Computed values

formula  symmetry  case  functional  work function [eV]
IrRuO₄  I4₁md, #109  (101) surface plane, top layer O, then RuO₂, O and Ir  DFT (r2SCAN)  5.97
Pd₅LaSi₂  Immm, #71  (103) surface plane, top layer Si, then 2 Pd  DFT (r2SCAN)  4.19
Pt₃MnCa₂  R-3m, #166  (0001) surface plane, top layer Mn, then Ca  DFT (r2SCAN)  3.12
Sr₂BaO  Fd-3m, #227  (111) surface plane, top layer O, then 3 Sr  r²SCAN+rVV10  2.97
Y4Rh3Zn  Pmmm  (001) surface, ending in YRh over YRh and YRh  DFT (r2SCAN)  3.53
Rh₄HfY₃  P4/mmm, #123  (110) surface plane, top layer Rh4HfY3, then Rh4HfY3  DFT (r2SCAN)  3.64
Al₆CrTi  P4/mmm, #123  (001) surface plane, top layer 2 Al, then CrAl  DFT (r2SCAN)  4.50
Pt₂ErSi₂  I4/mmm, #139  (001) surface plane, top layer half a layer of Er, then Si  DFT (r2SCAN)  3.15
Ti3W  P21/m  (012) surface, ending in Ti3W over Ti3W  DFT (r2SCAN)  4.39
Y₃La₂Si₄  P2₁/c, #14  (001) surface plane, top layer half a layer of Y, then La  DFT (r2SCAN)  3.01
NiSc₂  Fd-3m, #227  (110) surface plane, top layer Ni, then 2 Sc  DFT (r2SCAN)  3.27
Au₄CaSi₂  Cmmm, #65  (110) surface plane, top layer half a layer of Ca, then Au  DFT (r2SCAN)  3.75
LuNi4Au  F-43m  (111) surface, ending in Au over Ni  DFT (r2SCAN)  4.91
Ir₃Ba₂O₉  I23, #197  (110) surface plane, top layer O, then O and Ir  DFT (r2SCAN)  4.71
RhZn5  Immm  (011) surface, ending in half a plane of Zn over Zn and Rh  DFT (r2SCAN)  4.19
Y₂NS  R-3m, #166  (10-11) surface plane, top layer half a layer of Y, then S  DFT (r2SCAN)  2.96